Crystal & Space group & System & expt. & Method & Remark & Result \\
\hline
InGa3Se4 & Cm & - & - & PBE+D3(BJ) & - & lattice constant a 16.26 Å; lattice constant b 3.834 Å; lattice constant c 6.652 Å; density 5.173 g/cm³; mean distance to the nearest neighbour 2.492 Å; β of the conventional cell 97.98 ° \\
ordered Si$_{0.5}$Ge$_{0.375}$Sn$_{0.125}$ & P3m1 & - & - & DFT (LDA) & - & density of states within about 0.4 eV of the Fermi level 0.096 states/eV per atom \\
RuIr & P4/mmm & (110) surface, 5.7 Å film & - & DFT (r2SCAN) & - & density of states within about 0.2 eV of the Fermi level 1.388 states/eV per atom \\
SrFe2As2 & I4/mmm & (101) surface, 7.5 Å film & - & DFT (PBE) & doubtful & density of states within about 0.2 eV of the Fermi level 0.901 states/eV per atom \\
TaN & P-6m2 & - & TaN (hexagonal): formation enthalpy -251 kJ/mol (298 K) & DFT (r2SCAN) & doubtful: it includes the strain energy of another functional's geometry & formation energy -1.33 eV per atom \\
GeSi3 & R3m & under +4.5% of biaxial strain in the (0001) plane ({111} on the underlying cubic axes) & - & DFT (PBE) & - & calculated gap between filled and empty levels 0.162 eV \\
InBNP & R3m & (11$\bar{2}$0) face, 5.1 Å slab & - & DFT (PBE) & - & work function 4.93 eV \\
CuAgGa$_{2}$Se$_{4}$ & I$\bar{4}$ & Pd$_{\mathrm{Cu}}$ center, 1-in-4 replacement & - & optB86b-vdW & doubtful: it includes the strain energy of another functional's geometry & substitution energy 0.90 eV \\
InSb$_{3}$S$_{6}$ & Cm & S$_{\mathrm{Sb}}^{×}$ center (site 2 of 3), 30-atom cell, μ$_{i}$ = μ$_{i}$(pure element) & - & r²SCAN+D4 & doubtful: it includes the strain energy of another functional's geometry & formation energy 1.51 eV \\
Cs4IrPtF12 & P-3m1 & neutral Cs vacancy (site 2 of 2), 36-atom cell, from the pure elements & - & DFT (PBE) & - & formation energy 4.39 eV \\
Ga$_{6}$PN$_{5}$ & P31m & - & - & DFT (PBEsol) & - & static dielectric constant 12.0 \\
CuAu-ordered InGaP2 & P-4m2 & neutral In vacancy, 32-atom cell & - & DFT (PBEsol) & doubtful: the moment doesn't fit the electron count, so bands are partly filled on this k-mesh & net spin moment of the cell 0.770 μB; largest spin moment on one atom 0.066 μB \\
anatase IrO2 & I41/amd & (110) surface, 8.2 Å film & - & DFT (LDA) & - & density of states within about 0.2 eV of the Fermi level 0.634 states/eV per atom \\
Ni$_{3}$Sn$_{2}$ & Pnma & (001) face, 4.1 Å slab & - & DFT (r2SCAN) & - & surface energy 1.24 J/m² \\
TiSi & - & (110) film, about 7 Å thick, with B for the outermost Si & - & DFT (PBE) & - & density of states within about 0.2 eV of the Fermi level 0.785 states/eV per atom \\
PtPdGeSi & Pmn2$_{1}$ & (100) face, 3.6 Å slab & - & MACE-MPA-0 (machine-learned potential) & - & surface energy 0.89 J/m² \\